DFT results

r2SCAN predicts that NiRuAl3 (No. 65) (SL with (m, n) = (1, 1)) has a mean distance from Ni to its 14 nearest neighbours of 2.740 Å.